PBEsol predicts that CrNiBAs in Pm (at 6 GPa) has a cell length a of 5.324 Å, a unit cell dimension b of 2.962 Å, a unit-cell parameter c of 5.859 Å, a mass per unit volume of 7.478 g/cc, a mean nearest-neighbour distance of 2.127 Å and a mean distance between the Cr site and its first-shell neighbors of 2.126 Å.